Calculated properties

According to RPBE at r2SCAN's lattice, the Si–H complex ($\mathrm{Si_{La}}$–$\mathrm{H_{i}}$) in A-type La$_2$O$_3$ (Cs geometry, charge q = 0) has an average distance between the defect H and its 3 neighbouring La atoms in a supercell of 70 lattice sites sampled at a single k-point of 2.490 angstrom and an average distance between the defect Si and its 4 neighbouring O atoms in a supercell of 70 lattice sites sampled at a single k-point of 1.666 angstrom.